compound & symmetry & system & theory & result & experimental value \\
\hline
(100)-oriented PtPd$_2$Ag$_6$ surface & C2/m, monoclinic & 8.4 Å film & r²SCAN & density of states within about 0.2 eV of the Fermi energy 0.310 states/eV per atom & - \\
RbSb & P2$_1$2$_1$2$_1$, orthorhombic & - & r²SCAN & calculated direct gap E$_g$,dir 0.827 eV & band gap = 0.88 eV \\